Simulation summary

According to HSE06+D3, hafnium triselenide (P2₁/m) (under uniaxial strain of -1% in the [100] direction) has a calculated minimum vertical band gap of 1.351 eV, a strain energy of 0.892 meV/atom and a uniaxial normal stress (compression negative) of -1.154 GPa.
According to MACE-MPA-0 (machine-learned potential), Sc₄RhLi₂Ga (R3̄m) has a bulk modulus K of 62 GPa.
According to GGA-PBEsol, SrAl₂P₂ (P6₃/mmc) has a minimum optical phonon frequency ω_min at the Γ point (imaginary modes negative) of 52.04 1/cm, a strong-absorption onset (α = 10 μm⁻¹) of 1.801 eV, an optical reflectance for 589 nm light of 37.63 %, a real refractive index (589 nm) of 4.068, an extinction coefficient at 589 nm of 0.635 and a real refractive index (193 nm) of 1.014.
At the EAM (force field) level, Ti₄CuAl (P4/mmm) shows an atomic volume of 16.7 Å3/atom.
At the r²SCAN level, HgZn4S3Se2 (Imm2) (+2.4% biaxial strain in the (100) plane, other dimensions held) shows a calculated minimum vertical band gap of 1.175 eV.
At the MACE-MPA-0 (machine-learned potential) level, RhRu₄Ni₃ (P2/m) shows a heat of formation of 0.15 eV/atom.
At the TASK level, C₅H₁₀N₁₀S₂ (P1̄) shows a calculated VBM–CBM gap of 1.53 eV.
According to HSE, Cs₂Ca₂PAs (P4mm) has a calculated VBM–CBM gap of 2.31 eV.